## Al1 F6 In1 Mg1 in P312
r2SCAN meta-GGA results
cV(298 K): 0.649 kJ/(kg K)

## Mg2InWO6 in P1
r2SCAN+U results
cV(298 K): 0.426 kJ/(kg K)

## MgHg2S3 in Imm2
r2SCAN+rVV10 results
cV(298 K): 0.263 kJ/(kg K)

## As1 Ce1 O4 in P21/c
r2SCAN+U results
cV(298 K): 0.402 kJ/(kg K)

## Cu1 O4 Se1 in Pnma
r2SCAN meta-GGA results
cV(298 K): 0.533 kJ/(kg K)

## Ba2 Co1 F6 in Cmce
r2SCAN+U results
cV(298 K): 0.454 kJ/(kg K)

## Ba2 Hf1 S2 Te2 in I4/mmm
r2SCAN+rVV10 results
cV(298 K): 0.216 kJ/(kg K)

## Li4 N3 Ta1 in Ibca
r2SCAN meta-GGA results
cV(298 K): 0.561 kJ/(kg K)